DFT results

According to RPBE, S at the Σ3(112)[1-10] symmetric tilt GB in fcc Ir (1.38 solute atoms per nm²) (remark: the same calculation in r2SCAN missed its lab check) has a min. E<sub>seg</sub>, E(most stable segregation site) − E(most stable site in bulk Ir) of -1.05 eV.